First-principles data

[DFT-PBEsol] α-VIr: energy of formation = -0.53 eV per atom
[r2SCAN+rVV10] cotunnite HfO2(010) surface (space group Pnma, #62), film thickness 8.2 Å: surface energy = 1.86 J/m²
[MACE-MPA-0 (machine-learned potential)] Nb4W2SiGe3 (space group Amm2, #38): transverse speed of sound in a polycrystal = 3.019 km/s, elastic Debye temperature = 400.3 K
[hybrid DFT (HSE06)] HfNbCSn(11-20) surface (space group P-3m1, #164), film thickness 8.2 Å (remark: doubtful: it includes the strain energy of another functional's geometry): surface energy = 2.20 J/m²
[hybrid DFT (HSE06)] KInIBr2 (space group P1, #1): energy of mixing from KInI3 and KInBr3 in the R3 structure = 4.456 meV/atom
[DFT-PBEsol] Mn2CuGe (space group P4/mmm, #123), neutral Mn antisite on the Ge site, supercell of 32 atoms (remark: doubtful): density of states within about 0.4 eV of the Fermi level = 0.702 states/eV per atom, spin polarisation near the Fermi level = -12.64 %, net spin moment of the cell = 36.6 μB, largest spin moment on one atom = 2.800 μB
[r2SCAN+D3(BJ)] Hf4TaNbSe6Te6 (space group P1, #1): volume = 27.0 Å³ per atom
[optB88-vdW] Mg3CuAl3Ge2 (space group P-62m): density of states within about 0.4 eV of the Fermi level = 0.284 states/eV per atom